When the reaction MoF6 → MoF5* + F* on hydroxylated monoclinic HfO2(-111), with 2.3 terminal OH and 2.3 bridging OH per nm² (1.31 nm² cell, gas at 10 Pa) is calculated with transition-state theory on r2SCAN+rVV10 (remark: this method missed its lab check on sticking probabilities; a higher saddle may lie on the way; an unconfirmed saddle; from a constrained structure, not a true saddle; includes a rearrangement of the surface; other bonds change too; the adsorbed and transition states count from slightly different forms of the surface; the adsorbed molecule has a nearly broken bond; the product can fall back, so it assumes a further step that takes 1 s), the log10 of the site-normalized net reaction rate in s⁻¹ at 150 °C, with competing channels neglected is -2.9, the log10 of the site-normalized net reaction rate in s⁻¹ at 250 °C, with competing channels neglected is -1.8, the log10 of the site-normalized net reaction rate in s⁻¹ at 350 °C, with competing channels neglected is -1.2 and the log10 of the site-normalized net reaction rate in s⁻¹ at 450 °C, with competing channels neglected is -0.7.
We ran transition-state theory on optB88-vdW//r2SCAN+rVV10 on the reaction O-H* + Co(iPr-amd)2 → O-Co(iPr-amd)* + HiPr-amd (Co(iPr-amd)2 = bis(N,N'-diisopropylacetamidinato)cobalt) at a full inhibitor layer of (dimethylamino)trimethylsilane (bound by SiMe3(NMe2) + H* → SiC3H9* + C2H7N; 2.8 per nm²) on a-SiO2 (4.1 OH/nm²) (surface cell area 1.45 nm², p = 10 Pa) (remark: not checked against measurements; a higher saddle may lie on the way; from a constrained structure, not a true saddle; one patch of a glass that a learned potential made; the slab has a lower form; the true top may be higher; with estimated vibrations) and found that its log10 of the site-normalized net reaction rate in s⁻¹ at 150 °C, with competing channels neglected is -25.1, its log10 of the site-normalized net reaction rate in s⁻¹ at 250 °C, with competing channels neglected is -21.7 and its log10 of the site-normalized net reaction rate in s⁻¹ at 350 °C, with competing channels neglected is -19.2.
When the reaction [C2H5S]* + Ru(tmm)(CO)3 → [C2H5S]Ru(tmm)(CO)2* + CO (Ru(tmm)(CO)3 = tricarbonyl(trimethylenemethane)ruthenium) at a full inhibitor layer of diethyl disulfide (bound by Et2S2 → 2 C2H5S*; 2.8 per nm²) on bare TiN(100) (1.78 nm² cell) is calculated with optB88-vdW//r2SCAN+rVV10 (remark: not checked against measurements; a higher saddle may lie on the way; from a constrained structure, not a true saddle; its electronic state is in doubt), the ETS − EIS, with the adsorbed state as initial state (IS) is 2.58 eV.